Simulation summary

According to PET-OMAD-S (machine-learned potential), caesium bismuth telluride (CsBi$_4$Te$_6$) (#12) ((100) biaxial strain, ε$_∥$ = +2%, ε$_⊥$ = 0) has an E$_{strained}$ − E$_{unstrained}$ of 5.070 meV atom⁻¹ and an avg. in-plane stress (+ = tension) of 1.075 GPa.
At the PET-MAD-S 1.6 (machine-learned potential) level, Lu$_2$Sc$_6$SbAs$_7$ (#44) (uniaxially strained by +2% along [010]) shows an E$_{strained}$ − E$_{unstrained}$ of 4.366 meV atom⁻¹ and a tension-positive uniaxial stress of 3.172 GPa.
According to N12, GaIn5As3Sb3 (Pmm2) (+1.2% uniaxial strain along [100]) has an E$_{strained}$ − E$_{unstrained}$ of 0.883 meV atom⁻¹ and a tension-positive uniaxial stress of 0.811 GPa.
According to MACE-MPA-0 (machine-learned potential), CoNiInSb (#51) ((100) plane strained biaxially by +1.5%) has an E$_{strained}$ − E$_{unstrained}$ of 3.493 meV atom⁻¹ and an avg. in-plane stress (+ = tension) of 2.118 GPa.
According to PET-OMat-S (machine-learned potential), Ca$_2$Si$_3$O$_8$ (#12) ((001) plane strained biaxially by -1%) has an E$_{strained}$ − E$_{unstrained}$ of 1.488 meV atom⁻¹ and an avg. in-plane stress (+ = tension) of -2.247 GPa.
At the rev-vdW-DF2 level, magnesium thioindate (MgIn$_2$S$_4$) (#186) (+1% uniaxial deformation along [1$\bar{1}$00], cell otherwise fixed) shows an E$_{strained}$ − E$_{unstrained}$ of 0.533 meV atom⁻¹ and a tension-positive uniaxial stress of 0.818 GPa.
At the vdW-DF level, K$_3$AsP$_2$ (#15) (uniaxially strained by +0.8% along [100]) shows an E$_{strained}$ − E$_{unstrained}$ of 0.104 meV atom⁻¹ and a tension-positive uniaxial stress of 0.122 GPa.
At the r²SCAN level, Ba$_4$PbSeI$_2$ (#10) ((001) plane strained biaxially by -1.5%) shows an E$_{strained}$ − E$_{unstrained}$ of 2.744 meV atom⁻¹ and an avg. in-plane stress (+ = tension) of -0.610 GPa.
At the GGA-PBEsol level, Sr$_5$Ag (#123) ((100) biaxial strain, ε$_∥$ = +2%, ε$_⊥$ = 0) (remark: doubtful) shows an E$_{strained}$ − E$_{unstrained}$ of 4.769 meV atom⁻¹.
At the r²SCAN level, germanium(IV) selenide (GeSe$_2$) (#122) ((110) biaxial strain, ε$_∥$ = -1.5%, ε$_⊥$ = 0) shows an E$_{strained}$ − E$_{unstrained}$ of 2.196 meV atom⁻¹ and an avg. in-plane stress (+ = tension) of -0.863 GPa.
According to PET-OMAD-S+D3(BJ) (machine-learned potential), Mg4La4N4SO3 (Cm) (+4.5% biaxial strain in the (001) plane, other dimensions held) has an E$_{strained}$ − E$_{unstrained}$ of 35.27 meV atom⁻¹ and an avg. in-plane stress (+ = tension) of 6.439 GPa.
At the GFN1-xTB (tight binding) level, Sn$_3$Ge$_2$Si$_7$ (#156) ((11$\bar{2}$0) plane strained biaxially by -1%) shows an E$_{strained}$ − E$_{unstrained}$ of 1.666 meV atom⁻¹ and an avg. in-plane stress (+ = tension) of -1.132 GPa.
At the PET-OMAD-S (machine-learned potential) level, ordered chalcopyrite zinc tin diphosphide ((110) plane strained biaxially by +1%) shows an E$_{strained}$ − E$_{unstrained}$ of 1.952 meV atom⁻¹ and an avg. in-plane stress (+ = tension) of 1.388 GPa.
At the MACE-MPA-0+D3(BJ) (machine-learned potential) level, orthorhombic barium silicide ((100) plane strained biaxially by +2.4%) shows an E$_{strained}$ − E$_{unstrained}$ of 7.139 meV atom⁻¹ and an avg. in-plane stress (+ = tension) of 1.629 GPa.
At the MACE-MPA-0 (machine-learned potential) level, Gd$_6$CoTe$_2$ (#189) (uniaxially strained by -3% along [0001]) shows an E$_{strained}$ − E$_{unstrained}$ of 5.792 meV atom⁻¹ and a tension-positive uniaxial stress of -2.321 GPa.
At the SevenNet-l3i5 (machine-learned potential) level, Ge$_6$TeSe$_3$S$_2$ (#1) ((001) plane strained biaxially by -3%) shows an E$_{strained}$ − E$_{unstrained}$ of 7.922 meV atom⁻¹ and an avg. in-plane stress (+ = tension) of -1.712 GPa.
At the GGA-PBEsol level, Pd$_2$AlSn (#14) (uniaxially strained by -2.4% along [001]) (remark: doubtful) shows an E$_{strained}$ − E$_{unstrained}$ of 3.058 meV atom⁻¹.
According to SOGGA, Hg$_3$Zn$_5$S$_5$Se$_3$ (#156) ((0001) plane strained biaxially by +0.5%) has an E$_{strained}$ − E$_{unstrained}$ of 0.297 meV atom⁻¹ and an avg. in-plane stress (+ = tension) of 0.530 GPa.
At the r²SCAN level, Pt8Sn (I4/mmm) (+1.6% biaxial strain in the (110) plane, other dimensions held) (remark: doubtful) shows an E$_{strained}$ − E$_{unstrained}$ of 12.69 meV atom⁻¹.
At the PET-OMat-S (machine-learned potential) level, Mg$_4$AuCu$_2$Al (#12) (shear strain of +2.25% between the [100] and [010] directions) (remark: doubtful) shows an E$_{strained}$ − E$_{unstrained}$ of 0.827 meV atom⁻¹ and a shear stress σ$_s$ of 0.686 GPa.
According to MACE-MPA-0 (machine-learned potential), Ge$_3$Se$_4$ (#12) ((010) plane strained biaxially by -1.6%) has an E$_{strained}$ − E$_{unstrained}$ of 2.677 meV atom⁻¹ and an avg. in-plane stress (+ = tension) of -1.158 GPa.
At the PET-OMat-S (machine-learned potential) level, Ba$_2$SrAl$_2$SnO$_9$ (#164) ((0001) plane strained biaxially by +1.5%) shows an E$_{strained}$ − E$_{unstrained}$ of 5.023 meV atom⁻¹ and an avg. in-plane stress (+ = tension) of 4.105 GPa.
According to MACE-MPA-0 (machine-learned potential), Nb$_2$Co$_3$Al (#123) ((110) biaxial strain, ε$_∥$ = +4.5%, ε$_⊥$ = 0) has an E$_{strained}$ − E$_{unstrained}$ of 66.54 meV atom⁻¹ and an avg. in-plane stress (+ = tension) of 15.35 GPa.
At the MACE-MPA-0 (machine-learned potential) level, YGaSnSi (#123) ((110) biaxial strain, ε$_∥$ = +3%, ε$_⊥$ = 0) shows an E$_{strained}$ − E$_{unstrained}$ of 14.79 meV atom⁻¹ and an avg. in-plane stress (+ = tension) of 3.449 GPa.